Computed values

ZnS (space group F-43m), Mg on Zn's site at the Zn core of the 30° Shockley partial, Burgers vector 1/6⟨112⟩, line along ⟨110⟩, glide plane (111), core structure: glide set, unreconstructed, one defect per 15.2 Å of line by r2SCAN meta-GGA -> distance from Mg to its nearest atom (at the core, charge 0) 2.42 Å, Löwdin charge of Mg (at the core, charge 0) 1.46 e, distance of its best site from the core's centre (charge 0) 3.7 Å, excess Voronoi volume of its best site in the clean core (charge 0) 4.0 %
adsorbate-free Ir (111) facet, C atom (in C2H5N; bonded to 2 H and N, and to Ir of the surface) of the adsorbed product of the step NMe2* → MeN=CH2* + H* (earlier: NMe2 is adsorbed alone), adsorption density 0.98 nm⁻² by r2SCAN+rVV10 (remark: the product may have lower forms) -> shortest bond length C-H 1.09 Å, longest bond length C-H 1.10 Å, bond length C-N 1.46 Å, bond length C-Ir (to the surface) 2.08 Å, height above the adsorbate-free surface's top heavy atom 2.0 Å
a-In-Ga-O (cation ratio In:Ga = 1:5), O atom (neighbours Ga at 1.82 Å (which has 4 O), Ga at 1.88 Å (4 O), Ga at 2.04 Å (4 O); 2.3 Å from the defect) at an O vacancy (charge 0; the missing O was bonded to 3 Ga; nearest metals Ga at 1.5 Å, Ga at 1.6 Å, Ga at 2.2 Å, Ga at 3.5 Å and Ga at 3.9 Å), 1 eV smearing, energy calibration from the experimental ZnO peak position by r2SCAN with half a core hole (remark: not checked against measurements; a learned potential made the glass) -> peak cross-section of the O K-edge absorption (1st of 3 peaks) 1.23 Mb, peak cross-section of the O K-edge absorption (2nd of 3 peaks) 1.05 Mb, peak cross-section of the O K-edge absorption (3rd of 3 peaks) 0.42 Mb
C on Si's site near the interface of nitrided SiO2 on the polar faces of 4H-SiC, 3.9 Å into the 4H-SiC from interface 2, the C face, (000-1), of 4H-SiC against nitrided SiO2, at a site bonded to 4 C by HSE06 hybrid DFT (remark: one site in one model; this method missed its lab check) -> isotropic C-13 hyperfine coupling of the atom with the most spin (charge state -1) 129.7 MHz
Ru(0001)-(2×2) with 0.25 ML of O in hcp sites, surface Ru atom (bonded to 9 Ru, and to Si of the adsorbate; 1.2 Å below the adsorbate-free surface's top heavy atom) beside intact adsorbed SiH2, adsorption density 0.99 nm⁻² by r2SCAN on r2SCAN+rVV10 geometries (remark: a bond of the surface opens) -> Bader charge of Ru (ground state) -0.29 e, Bader charge of Ru (with the core hole, counting its charge) -0.56 e
short-circuited Mo(110)/wurtzite Al0.67Sc0.33N(0001)/Mo(110) capacitor, 8 cation planes thick, ordered alloy with zigzag chains of the rarer cation, bcc Mo strained to fit the film, single domain, with Ti in place of the metal of the electrode's first plane at its top interface, at the bottom electrode by PBEsol with a finer k-mesh on r2SCAN+rVV10 geometries (remark: the same calculation in r2SCAN+rVV10 missed its lab check; an interface reacted; includes any change in the interface's bonding) -> change in the electron barrier on polarization switching (pointing away from the electrode minus toward it) -0.38 eV
a-Ga-Zn-O (cation ratio Ga:Zn = 5:1), Ga atom (bonded to 4 O; 2.99 Å from the defect) at interstitial H (charge +1; as a hydroxyl; nearest metals Ga at 2.3 Å, Ga at 2.4 Å, Ga at 2.7 Å, Ga at 2.9 Å and Ga at 3.0 Å) by r2SCAN meta-GGA (remark: not checked against measurements; a learned potential made the glass; without the cell's charged background, about 0.2 eV higher per unit of positive charge; with the core hole its sign may differ) -> initial-state Ga 1s binding-energy shift (relative to its element's mean in the defect-free film) 0.02 eV, initial-state Ga 1s binding-energy shift (relative to the same atom without the defect) 0.10 eV
Cl-terminated Si(111) (one Cl per top-layer Si atom), O atom (in H2O, which has no bond to the surface; bonded to 2 H) of reacted H2O2 (split into H2O (with no bond to the surface) and O (on Si)), adsorption density 0.87 nm⁻² by PBEsol ΔSCF on r2SCAN+rVV10 geometries (remark: not checked against measurements; other products may be lower) -> core-level O 1s binding-energy shift (relative to O bonded to H and O in gaseous H2O2) -3.08 eV
one Br atom on free-standing monolayer 1H-MoS2 with O in place of one S of the upper face, at the transition state for passing through by r2SCAN+rVV10 (remark: bonds of the sheet break open; new bonds form within the sheet) -> height above the sheet's mid-plane -0.46 Å, Bader charge of Br -0.28 e, magnetic moment in the PAW sphere of Br 0.15 μB, shortest distance from the guest Br to the sheet's Mo 2.41 Å, largest displacement of an atom of the sheet 1.43 Å, deformation energy of the sheet 8.52 eV
alpha-quartz GeO2 (space group P3121), F on O's site next to Hf on Ge's site, charge 0, spin 1/2, about C1 symmetry, nucleus: O with 1 Ge at 1.73 Å and 1 Hf at 1.93 Å, 3.39 Å from the atom with the most spin by HSE06 hybrid DFT (remark: this charge is never the stable one) -> isotropic ¹⁷O hyperfine coupling a -18.6 MHz, axial ¹⁷O hyperfine coupling b (A∥ = a + 2b) -1.77 MHz, quadrupole coupling eQVzz/h of ¹⁷O -5.63 MHz, field-gradient asymmetry η 0.14, net spin on the atom (in its Voronoi cell) 0.026 electrons, net s spin on the atom (in its PAW sphere) 0.002 electrons
gas-phase abstraction from Ga(CH3)3 by CF3 to form Ga(CH2)(CH3)2 and CHF3 by r2SCAN-D4//ωB97X-D3(BJ) (remark: the same calculation in ωB97M-V missed its lab check on activation energies) -> activation enthalpy at 298 K (from separated reactants, doublet path) 14.9 kJ/mol
unfunctionalized hexagonal La2O3(0001), reaction La(tfac)2* + Htfac(g) → La(tfac)3* + H* (on O) (tfac = trifluoroacetylacetonate) at a top La atom (originally bonded to 6 O), cell area 1.20 nm² by r2SCAN+rVV10 (remark: not checked against measurements; crowded by its periodic images) -> reaction energy of the ligand's uptake -2.15 eV
indium aluminum phosphide (InAl3P4) (space group P-43m), Si interstitial, ordered structure, atoms exchanged with the bulk elements by r2SCAN with HSE06 band edges (remark: a lower state may be missing; not checked against measurements) -> formation energy with Fermi level in mid gap 3.86 eV, most stable charge with Fermi level in mid gap 2 e
perovskite SrHfO3 with 1 Zn for Sr in 8 formula units, stress-free, space group Pm by HSE06 on r2SCAN+rVV10 geometries (remark: not checked against measurements) -> calculated band gap 5.8 eV
free-standing ZrO2 slab (parent phase: polar orthorhombic Pca21, orientation: (001), cation layers: 6), P ∥ c, 1×2 lateral cell, 2 OH⁻ on the positive end and 2 H⁺ on the negative end, 1 Zr replaced by Y with 1 H_i per 53 Å² cell, dopants in cation layer 1 counted from the positive face by PBEsol on r2SCAN+rVV10 geometries (remark: the same calculation in r2SCAN+rVV10 missed its lab check; includes a lasting rearrangement of the host) -> segregation energy from the film's middle (negative if favorable) -0.844 eV per Y
amorphous In-Ga-Zn oxide (In:Ga:Zn = 10:1:1), mean spectrum of 8 random O atoms, defect-free, quenched sample 5, 1 eV broadening, energy scale calibrated to ZnO's measured peak by r2SCAN with half a core hole (remark: such values missed their lab check; a learned potential made the glass) -> onset of the O K-edge absorption (where the cross-section reaches 0.25 Mb) 531.43 eV, centroid of the O K-edge absorption (over 528 to 548 eV) 538.39 eV, peak energy of the O K-edge absorption (1st of 2 peaks) 533.5 eV, peak energy of the O K-edge absorption (2nd of 2 peaks) 538.3 eV